Simulation summary

1. Li5Bi (space group P-3m1): DFT (r2SCAN) D_calc 3.59 g/cc, ΔE vs. competing phases 20 meV/atom, E_coh 2.10 eV per atom, electronic DOS g(E_F) 0.12 per eV per atom
2. BaCu9Sn4 (space group I4/mcm), (001) facet: DFT (r2SCAN) (remark: on (001), next to Ba and Cu) E_FS(H2 dissociation, adjacent fragments, r²SCAN) 0.35 eV
3. Pb3Ti2O7 (space group Cmc21), (100) facet: DFT (r2SCAN) (remark: on (100), next to O and Pb) E_FS(H2 dissociation, adjacent fragments, r²SCAN) 0.66 eV
4. LaAg (space group Pm-3m): DFT-LDA rigidity modulus 14 GPa, modulus of elasticity 39 GPa
5. Ba2HfO4 (space group I4/mmm): r²SCAN+rVV10 atomic volume 17 Å³ per atom
6. Fe13Ni3 (space group Amm2), (001) facet: DFT (r2SCAN) E_ad of O using r²SCAN -1.215 eV
7. Sb2AsSe2 (space group C2/m): r²SCAN+rVV10 D_calc 5.93 g/cc, ΔE vs. competing phases -4 meV/atom, E_coh 3.00 eV per atom
8. Ho3ScO6 (space group R-3): TASK (remark: 4f levels left out) calculated offset of the lowest direct gap above the band gap from the TASK meta-GGA 0.00 eV
9. Li2CaAu3 (space group P63/mmc), (10-11) facet: DFT (r2SCAN) work function φ 3.1 eV
10. SrZnGe (space group P63/mmc): DFT (r2SCAN) total magnetic moment per atom 0.0 Bohr magnetons per atom
11. HgCd2Te2Se (space group Cmc21), (010) surface: r²SCAN+rVV10 γ_surf 0.3 J/m2
12. Rb2Zn3S4 (space group Ibam), (001) facet: DFT (r2SCAN) γ_surf 0.3 J/m2
13. FeSbTe (space group P21/c), nonmagnetic calculation: DFT (r2SCAN) calculated minimum direct energy gap 0.71 eV
14. Zn4Cr3V(P2O7)4 (space group P1): r²SCAN+U calculated minimum direct energy gap 1.87 eV
15. TaGa3 (space group I4/mmm), (112) facet: RPBE (remark: on (112), next to Ta) RPBE energy of H2O fragments coadsorbed on neighboring sites -0.59 eV
16. Nb36CrSi23 (space group Pmm2): DFT (PBEsol) atomic volume 16 Å³ per atom